{"formula": "cubic CsLiSO4", "sg": "#216", "xc": "r2SCAN meta-GGA", "theoretical band gap [eV]": 6.01}
{"formula": "YAlO3 perovskite", "xc": "DD-r2SCANH", "theoretical band gap [eV]": 8.65}
{"formula": "monoclinic Mg3Be2CdTe6", "sg": "#8", "xc": "GW (G0W0 from PBEsol)", "theoretical band gap [eV]": 3.13}
{"formula": "BaCaIrAgN", "sg": "Imma", "case": "-0.5% biaxial strain in the (001) plane", "xc": "HSE06 hybrid DFT", "theoretical band gap [eV]": 0.00}
{"formula": "monoclinic Sc6InGa2S3", "sg": "#12", "xc": "HSE06 hybrid DFT", "theoretical band gap [eV]": 0.00}
{"formula": "tetragonal BeZnS2", "sg": "#115", "case": "under biaxial strain of -1.5% in the (001) plane", "xc": "PBE0", "theoretical band gap [eV]": 4.69}
{"formula": "orthorhombic V3Mo", "sg": "#71", "xc": "HISS", "theoretical band gap [eV]": 0.00}
{"formula": "tetragonal ScZrCoZn", "sg": "#99", "case": "under +4.5% shear between [001] and [100]", "xc": "DFT-LDA", "theoretical band gap [eV]": 0.00}